First-principles data

Formula  Theory  Magnitude of the transition state's imaginary frequency [cm-1]  C-H distance in the transition state (breaking bond) [Å]  N-C distance in the transition state (breaking bond) [Å]  N-H distance in the transition state (forming bond) [Å]
the gas-phase reaction P(NHtBu)3 → P(NH2)(NHtBu)2 + Me2C=CH2  PBE0-D3(BJ)  1055  1.713  1.565  1.141